| Crystal | Symmetry | Method | Result | expt. |
|---|---|---|---|---|
| Mg10Al3Cd | Cm | DFT-PBE | D_calc 2.381 g cm⁻³; mean NN distance 2.890 Å; lattice parameter a 15.54 Å; cell length b 6.136 Å; unit-cell edge length c 7.202 Å; β (conventional cell) 117.5 deg | - |
| tetragonal Pb₂MnFeO₆ | P4/mmm | DFT-PBEsol | D_calc 9.241 g cm⁻³; mean NN distance 2.067 Å; lattice parameter a 3.818 Å; unit-cell edge length c 7.658 Å; average of the 12 shortest interatomic distances from the Pb site 2.702 Å | - |
| NaMgHI2 | P2/m | DFT-PBEsol | D_calc 3.918 g cm⁻³; mean NN distance 2.635 Å; lattice parameter a 3.866 Å; cell length b 4.077 Å; unit-cell edge length c 8.125 Å; β (conventional cell) 90.39 deg | - |
| delta′-NbN | P6₃/mmc | DFT-PBEsol | D_calc 8.515 g cm⁻³; mean NN distance 2.193 Å; lattice parameter a 2.957 Å; unit-cell edge length c 5.507 Å; minimum distance from Nb to any other atom 2.193 Å | a = 2.968, c = 5.548 Å (hexagonal); NbN (cubic, Fm-3m): density = 8.47 g/cm³ (298 K) |